Computed values

1. TeSe₂ (C2), paired Se-on-Te and Te-on-Se antisites, charge: 0: r²SCAN+rVV10 energy to exchange two nearby atoms 0.06 eV
2. tetragonal scheelite bismuth orthovanadate, bismuth-on-vanadium antisite: r²SCAN with HSE06 band edges (remark: further charges may be stable) transition level above valence band (0/-2) 1.61 eV, transition level below conduction band (0/-2) 1.68 eV